DFT results

| crystal | space group | system | method | remark | result |
|---|---|---|---|---|---|
| Ti3Ni | Pm-3m | - | DFT (PBEsol) | doubtful: the cell and its end members may not have kept one structure | mixing enthalpy (reference states: Ti and Ni, both in space group Fm-3m) -133.9 meV atom⁻¹ |
| TaNb2WO8 | Cmm2 | substitutional Sb impurity at the Nb site (Sb_Nb) (site 2 of 2), x_Sb = 25% | DFT (PBE) | - | density of states within about 0.4 eV of the Fermi energy 0.354 states/eV per atom |